| Formula | Functional | O spin moment [μB] |
|---|---|---|
| tetragonal cesium superoxide | r2SCAN meta-GGA | 0.32 |